Crystal & System & Method & Remark & ¹⁷O quadrupolar coupling constant C_Q [MHz] \\
\hline
amorphous-phase InGaZnO4 & O atom (bonded to 2 In and 1 Zn; 3.03 Å from the defect) at interstitial H (charge -1; as H on metal; nearest metals Zn at 1.7 Å, Zn at 1.7 Å, In at 2.6 Å, Ga at 3.3 Å and Zn at 3.3 Å) & HSE06 on r2SCAN geometries & such values missed their lab check; a learned potential made the glass; usually not the lowest form at this charge & 5.57 \\